compound  symmetry  method  result
triclinic C10H12O8  P-1, triclinic  DSH  calculated band-gap energy 7.17 eV
C4H6N4O3S2  P-1  r2SCAN+D3(BJ)-ATM  electron effective mass 3.05 mₑ